Within EV93, Zn substituting for Ga in a sheet of RhGaSe3 (1 in 4) (remark: doubtful) is found to have an E_vac − E_F of 5.2 eV.

Within r2SCAN+D3(BJ), Zn substituting for Hg in AgCuHgSiSe4 [I-4] (1 in 4) (remark: doubtful: it includes the strain energy of another functional's geometry) is found to have an energy of substitution of -0.8 eV.